RPBE ΔSCF on r2SCAN+rVV10 geometries predicts that a Cl atom (bonded to Si; one of 3 alike) of intact adsorbed SiCl4 on Ru(0001) surface with a 1/4 ML p(2×2) oxygen adlayer in hcp hollow sites (adsorbate coverage of 0.99 per nm²) (remark: its lab check passed, but had no case like this; at best metastable, as a reacted form is lower) has a BE(Cl 2p3/2) relative to the Fermi edge with single-line experimental calibration of 200.36 eV.
PBEsol ΔSCF on r2SCAN+rVV10 geometries predicts that a Cl atom (bonded to Al, and to Hf of the surface; one of 2 alike) of intact adsorbed AlCl3 on hydroxylated (-111) surface of monoclinic HfO<sub>2</sub> with 2.3 terminal and 2.3 bridging OH groups per nm² (adsorbate coverage of 0.76 per nm²) (remark: its lab check passed, but had no case like this) has a Cl 2p3/2 binding energy (referenced to the vacuum level of the adsorbate-free surface, calibrated to one measured line) of 203.82 eV.
r2SCAN ΔSCF on r2SCAN+rVV10 geometries gives a Cl atom (bonded to Ta; Cl-Ta 2.32 Å; one of 4 alike) of intact adsorbed TaCl5 on α-cristobalite SiO2(101) with 2.4 OSiMe3 and 2.4 OH per nm² (coverage 0.61 per nm²) (remark: its lab check passed, but had no case like this; one of several forms of this termination) a Cl 2p3/2 binding energy (referenced to the vacuum level of the adsorbate-free surface, calibrated to one measured line) of 203.93 eV.